Simulation summary

PBE0-D3(BJ) on r2SCAN+rVV10 geometries run on ordinary-density a-SiO2 constructed with a bond-switching algorithm, one CO2 molecule, at one cell's bottleneck, in a ring of 8 Si and 8 O atoms, centred 2.42 Å from the nearest atom of the undisturbed glass, closest contact O to O 2.63 Å (remark: not checked against measurements; the glass is a bond-switching model) finished: permeation activation energy E_P (maximum along the most favorable pathway through the glass, measured from the free gas) = 0.20 eV, diffusion energy barrier ΔE_diff (top of the easiest pathway through the glass, with the lowest-energy site as zero) = 0.68 eV